Within r2SCAN on r2SCAN+rVV10 geometries, a free-standing (110)-cut membrane of rutile-structured SnO2 (P42/mnm) comprising 4 cationic layers (bare) (remark: not checked against measurements) is found to have a surface energy (mean of both faces) of 1.30 J/m2, an energy relative to the bulk rutile (P42/mnm) phase of 437.2 meV per cation and a magnitude of the difference between its faces' vacuum levels of 0.00 eV.
An O atom (bonded to 3 In; to 4 In without the defect; 2.69 Å from the defect) at an O vacancy holding one H (charge +1; as H on metal; the missing O was bonded to 3 In and 1 Ga; nearest metals In at 2.1 Å, In at 2.4 Å, In at 2.5 Å, Ga at 3.2 Å and Ga at 3.4 Å) in amorphous In-Ga oxide (In:Ga = 3:1) was studied in DFT (r2SCAN) (remark: such values missed their lab check; a learned potential made the glass; includes a lasting rearrangement of the glass), where its quadrupole coupling C_Q of ¹⁷O equals 4.93 MHz and its field-gradient asymmetry η equals 0.75.